Computed values

r2SCAN gives the intrinsic stacking fault on (111) in a random zinc-blende Ga0.667In0.333As alloy (without segregation) an expansion normal to the fault of 0.028 Å.